DFT results

According to mBJ, gamma-Mg2SiO4 (remark: doubtful) has a hole conductivity effective mass (directional harmonic mean) of 3.528 m₀.
According to PBEsol, ScInAlN3 (P3m1) (remark: doubtful) has a hole conductivity effective mass (directional harmonic mean) of 0.702 m₀.
At the PBEsol level, stishovite (SiO2) (P4_2/mnm) (-2.4% uniaxial strain along [110]) shows a hole conductivity effective mass (directional harmonic mean) of 1.173 m₀, an energy relative to the unstrained structure of 9.022 meV/atom and an applied uniaxial stress (σ > 0 for tension) of -15.21 GPa.
According to PBEsol+U, layered LiCoO2 (R-3m) (-3% biaxial strain in the (10-10) plane) (remark: doubtful) has a hole conductivity effective mass (directional harmonic mean) of 3.369 m₀.